Compound; Symmetry; System; Theory; Result
Ta₂HfN; P4/nmm; 4 GPa; PET-OMat-S (machine-learned potential); softest optical mode frequency at q = 0 (negative if unstable) 74.67 cm-1
ordered ScSb₀.₂As₀.₈; Immm; -; DFT-PBEsol; softest optical mode frequency at q = 0 (negative if unstable) 69.54 cm-1
CoRuVSi₃; R3m; -; hybrid DFT (HSE06); softest optical mode frequency at q = 0 (negative if unstable) 165.5 cm-1
Te₂Se; R3m; 0.5 GPa; r2SCAN+D3(BJ); "softest optical mode frequency at q = 0 (negative if unstable) 81.52 cm-1; κl,avg (300 K) 2.282 W/mK; κL (⊥ c, 300 K) 2.890 W/mK; κL along the c axis at 300 K 1.064 W/mK; isotopically pure lattice thermal conductivity κ_pure at 300 K, averaged over x, y and z 2.294 W/mK"
zirconium germanate (ZrGeO₄); Cmmm; 2 GPa; DFT-PBEsol; softest optical mode frequency at q = 0 (negative if unstable) 114.9 cm-1
BiCa₂ScO₆; R3; -; r2SCAN+D3(BJ)-ATM; "softest optical mode frequency at q = 0 (negative if unstable) 170.1 cm-1; average high-frequency dielectric constant 4.385; orientationally averaged refractive index in the long-wavelength limit 2.094; Δn (ne − no) -0.029"
CsLiCdO2; C2/m; -; MACE-MPA-0 (machine-learned potential); softest optical mode frequency at q = 0 (negative if unstable) 28.88 cm-1
Cs2V2TeSSe4; P1; -; PET-MAD-S 1.6 (machine-learned potential); softest optical mode frequency at q = 0 (negative if unstable) 36.23 cm-1
Al₂RuTi; Fm-3m; -; DFT-PBEsol; softest optical mode frequency at q = 0 (negative if unstable) 145.1 cm-1
Cd₃Au₂; P-3m1; -; DFT (r2SCAN); softest optical mode frequency at q = 0 (negative if unstable) 53.83 cm-1
Ga₂In₂PAs₃; P3m1; 4 GPa; DFT-PBEsol; softest optical mode frequency at q = 0 (negative if unstable) 34.40 cm-1
LaCoP; I41md; -0.8% biaxial strain in the (001) plane; hybrid DFT (HSE06); softest optical mode frequency at q = 0 (negative if unstable) 83.57 cm-1
FeCrB₂; Amm2; -; DFT-PBEsol; softest optical mode frequency at q = 0 (negative if unstable) 259.6 cm-1
Zn₃Cd₂MgSe₆; P3m1; using the MgCd₂Zn₃S₆ cell parameters; DFT-PBEsol; softest optical mode frequency at q = 0 (negative if unstable) -26.01 cm-1
SnAl₂MgO₆; R3; -; DFT-PBEsol; "softest optical mode frequency at q = 0 (negative if unstable) 215.3 cm-1; average high-frequency dielectric constant 3.717; orientationally averaged refractive index in the long-wavelength limit 1.928; Δn (ne − no) -0.044"
PtRu₂; P-6m2; -; DFT-PBEsol; softest optical mode frequency at q = 0 (negative if unstable) 66.36 cm-1